DFT results

Crystal	Space group	Functional	Result
bismuth(I) chloride	C2/m, no. 12	r²SCAN+rVV10 shifted to the HSE06 gap	long-wavelength limit of the optical refractive index n∞ 2.94; ε∞ 8.61; refractive index at 589 nm 3.41; long-wavelength birefringence 0.422; refractive-index anisotropy at 589 nm 1.484; absorption threshold for vertical transitions at α = 1 μm⁻¹ 1.11 eV
Mg(HSO4)2	P21/c	r²SCAN shifted to the HSE06 gap	long-wavelength limit of the optical refractive index n∞ 1.54; ε∞ 2.38; refractive index at 589 nm 1.55; long-wavelength birefringence 0.029; refractive-index anisotropy at 589 nm 0.030; reciprocal dispersive power 91
N2H4·H2O	P3121, no. 152	r²SCAN+rVV10 shifted to the HSE06 gap	long-wavelength limit of the optical refractive index n∞ 1.48; ε∞ 2.20; refractive index at 589 nm 1.49; long-wavelength birefringence 0.019; refractive-index anisotropy at 589 nm 0.019; reciprocal dispersive power 72
C12H10O4S2	P-1, no. 2	r²SCAN+rVV10 shifted to the HSE06 gap	long-wavelength limit of the optical refractive index n∞ 1.96; ε∞ 3.85; refractive index at 589 nm 2.15; long-wavelength birefringence 0.743; refractive-index anisotropy at 589 nm 1.103; absorption threshold for vertical transitions at α = 1 μm⁻¹ 2.82 eV
VAgCl5	C2/c, no. 15	r²SCAN+U+rVV10 shifted to the HSE06 gap	long-wavelength limit of the optical refractive index n∞ 1.96; ε∞ 3.85; refractive index at 589 nm 2.10; long-wavelength birefringence 0.027; refractive-index anisotropy at 589 nm 0.155; absorption threshold for vertical transitions at α = 1 μm⁻¹ 1.68 eV
vanadium disulfate	C2/m, no. 12	r²SCAN+U+rVV10 shifted to the HSE06 gap	long-wavelength limit of the optical refractive index n∞ 1.89; ε∞ 3.57; refractive index at 589 nm 1.97; long-wavelength birefringence 0.382; refractive-index anisotropy at 589 nm 0.472; reciprocal dispersive power 12
V4CaO8	C2/m, no. 12	r²SCAN+U shifted to the HSE06 gap	long-wavelength limit of the optical refractive index n∞ 2.30; ε∞ 5.29; refractive index at 589 nm 2.45; long-wavelength birefringence 0.641; refractive-index anisotropy at 589 nm 1.336; absorption threshold for vertical transitions at α = 1 μm⁻¹ 1.80 eV
NaInOSe	Pmc21	r²SCAN shifted to the HSE06 gap	long-wavelength limit of the optical refractive index n∞ 2.03; ε∞ 4.11; refractive index at 589 nm 2.14; long-wavelength birefringence 0.187; refractive-index anisotropy at 589 nm 0.231; reciprocal dispersive power 10